Formula  Theory  Remark  Segregation energy of the defect from the NiSi lattice interior (negative = trapped at the boundary) [eV]
diffusion of the pair of substitutional Sb and a vacancy on Si sites along the (110) twin boundary in MnP-type NiSi  RPBE  not checked against measurements  -0.80